Simulation summary

## (11-20)-oriented MgCN$_{2}$ surface [R-3m], 6.5 Å film
SCAN results
calculated smallest direct gap: 4.261 eV

## TiTaNbCo9 [Amm2], neutral Co vacancy (next to 8 Co, 1 Nb, 1 Ta and 2 Ti), 24-atom cell, from the pure elements
MACE-MPA-0 (machine-learned potential) results
remark: doubtful: the cells may differ in a second way, such as a distortion that only some of them made, so their differences needn't come from the stated change
formation energy E$_{f}$: 1.78 eV

## ZnLaMg [P-62m]
r2SCAN meta-GGA results
density of states within about 0.2 eV of the Fermi energy: 0.870 states/eV per atom

## Pd2In [C2/m], (110) surface, 11.1 Å film
r2SCAN meta-GGA results
work function: 4.38 eV

## (10-10)-oriented InRuZr$_{6}$ surface [R-3], 7.0 Å film
GAM results
work function: 3.57 eV

## Ag$_{2}$BaSiSe$_{2}$Te$_{2}$ [C2], point defect $\mathrm{V_{Si}}^{×}$, 32-atom cell, from the pure elements
PET-OMAD-S (machine-learned potential) results
formation energy E$_{f}$: 2.24 eV

## Sn$_{3}$TiS$_{7}$Se [R3m], point defect $\mathrm{I_{S}}$ (site 3 of 3), 1 in 14
DFT-LDA results
substitution energy: -0.30 eV

## AlGaCu$_{4}$TiSc [P4/mmm], point defect $\mathrm{Pb_{Al}}$, 1 in 4
r2SCAN meta-GGA results
unit-cell parameter a: 4.290 Å
lattice parameter c: 6.167 Å
average distance from the impurity site to the 8 nearest atoms: 2.726 Å
change in average atomic volume: 2.163 %

## In$_{4}$Pd$_{2}$Rh [I4/mmm], point defect $\mathrm{Pd_{In}}^{×}$, 28-atom cell, from the pure elements
GGA-PBEsol results
formation energy E$_{f}$: -0.03 eV

## Ba3Rh2O7 [I4/mmm], neutral O vacancy (site 2 of 3), 24-atom cell
HSE06 hybrid DFT results
density of states within about 0.4 eV of the Fermi energy: 0.147 states/eV per atom
electron spin polarization in an energy window around E$_{F}$: -76.44 %
total magnetization of the cell: 4.003 Bohr magnetons
maximum site-projected spin moment: 1.099 Bohr magnetons

## AgZnGa [P3m1], (11-20) surface, 8.8 Å film
OFR2 results
remark: doubtful: it includes the strain energy of another functional's geometry
specific surface energy: 0.79 J m-2

## BiMnSe$_{2}$Br, slab model of the (001) surface, about 13 Å thick, with Sb for the outermost Bi
HSE06 hybrid DFT results
net spin moment: 1.00 μ_B/atom

## VZrO$_{4}$ [P2/c], point defect $\mathrm{v_{O}}^{×}$ (3-fold site), 24-atom cell
HSE06 hybrid DFT results
remark: doubtful
calculated largest energy gap near the Fermi level: 2.110 eV

## perovskite ScSmO$_{3}$
r2SCAN meta-GGA results
maximum site-projected spin moment: 4.848 Bohr magnetons

## ZrGe2Si3N8 [Imm2], As substituting for N (next to 1 Ge and 3 Si), 1 in 16
DFT-LDA results
remark: doubtful: it includes the strain energy of another functional's geometry
substitution energy: 4.12 eV

## Nb3W [R-3m]
GGA-PBEsol results
bulk modulus: 214 GPa

## (11-20)-oriented Li$_{2}$HCl surface [R-3m], 8.3 Å film
r2SCAN meta-GGA results
IP: 5.51 eV

## ordered Ta$_{0.5}$Nb$_{2.5}$Te$_{4}$ [Pm]
r2SCAN meta-GGA results
mean Nb–neighbor distance (8 nearest neighbors): 2.891 Å
mean Ta–neighbor distance (8 nearest neighbors): 2.884 Å

## (100)-oriented NiCoSi$_{2}$ surface [P2$_{1}$], 13.2 Å film
r2SCAN meta-GGA results
work function: 5.04 eV

## InGaAl2N4 [Amm2]
HSE06 hybrid DFT results
calculated largest energy gap near the Fermi level: 2.918 eV
calculated HOMO-LUMO gap: 2.918 eV

## Mg2In3MnS8 [R-3m], Ga substituting for Mg, 1 in 4
r2SCAN meta-GGA results
unit-cell parameter a: 7.576 Å
lattice parameter c: 18.30 Å
average distance from the impurity site to the 4 nearest atoms: 2.341 Å
change in average atomic volume: -0.436 %

## Co3Al4 [R-3m], (10-11) surface, 6.8 Å film
r²SCAN+rVV10 results
net spin moment: 0.28 μ_B/atom

## Hf5S6Se2Te2 [Cm], neutral S vacancy (site 3 of 6), 30-atom cell
rVV10 results
remark: doubtful: it relaxed to a cell whose proportions differ from the given one's by over 8%
density of states within about 0.4 eV of the Fermi energy: 0.358 states/eV per atom

## In$_{5}$N$_{2}$PAs$_{2}$ [Imm2], point defect $\mathrm{V_{N}}^{×}$, 30-atom cell
GGA-PBEsol results
density of states within about 0.4 eV of the Fermi energy: 0.169 states/eV per atom